DFT (r2SCAN) run on hexagonal Li3Pd2Pt in P-62m finished: net magnetic moment = 0.00 μB per atom
DFT (PBEsol) run on trigonal TbAlGeTe in P3m1 (remark: 4f moments left out) finished: net magnetic moment = 0.00 μB per atom
DFT (PBE) run on cubic LiThCu4 in F-43m finished: net magnetic moment = 0.00 μB per atom
DFT (LDA) run on Y2ZrO5 in P-1 finished: net magnetic moment = 0.00 μB per atom
DFT (r2SCAN) run on rhombohedral Li4CoAl3O8 in R-3m finished: net magnetic moment = 0.00 μB per atom
DFT (r2SCAN) run on CaAuSb in P63mc finished: net magnetic moment = 0.00 μB per atom
DFT (r2SCAN) run on rhombohedral stannous monofluorophosphate in R3 finished: net magnetic moment = 0.00 μB per atom
r2SCAN+rVV10 run on cubic Cs3TlF4 in Pm-3m finished: net magnetic moment = 0.00 μB per atom
r2SCAN+rVV10 run on Th2PbBiPo2 in P-4m2 finished: net magnetic moment = 0.00 μB per atom
DFT (LDA) run on Sc2TcIn in Fm-3m finished: net magnetic moment = 0.00 μB per atom
DFT (r2SCAN) run on trigonal Cu8Zn9NiS18 in P31m (remark: the magnetic order is undecided) finished: net magnetic moment = 0.02 μB per atom
DFT (r2SCAN) run on orthorhombic LaIrGe2 in Cmcm finished: net magnetic moment = 0.00 μB per atom
DFT (r2SCAN) run on tetragonal holmium digermanate (remark: 4f moments left out) finished: net magnetic moment = 0.00 μB per atom
DFT (r2SCAN) run on ZrNiH3 in Cmcm finished: net magnetic moment = 0.00 μB per atom
DFT (r2SCAN) run on monoclinic Li3TaS4 in C2 finished: net magnetic moment = 0.00 μB per atom
DFT (PBE) run on cubic CuBe in Pm-3m finished: net magnetic moment = 0.00 μB per atom
r2SCAN+rVV10 run on rhombohedral mercury(II) orthoborate in R-3c finished: net magnetic moment = 0.00 μB per atom
DFT (r2SCAN) run on NaNbO3 in Fd-3m finished: net magnetic moment = 0.00 μB per atom
hybrid DFT (HSE06) run on BaTiPoO6 in P312 finished: net magnetic moment = 0.00 μB per atom
DFT (r2SCAN) run on CaRh2 in Fd-3m finished: net magnetic moment = 0.00 μB per atom
DFT (r2SCAN) run on rhombohedral K3NbS4 in R3m finished: net magnetic moment = 0.00 μB per atom
r2SCAN+rVV10 run on monoclinic PClF2 in P21/m finished: net magnetic moment = 0.00 μB per atom
DFT (PBEsol) run on hexagonal Nb2ZnN in P63/mmc finished: net magnetic moment = 0.00 μB per atom
DFT (r2SCAN) run on orthorhombic ZrTa2NbB4 in Pmm2 finished: net magnetic moment = 0.00 μB per atom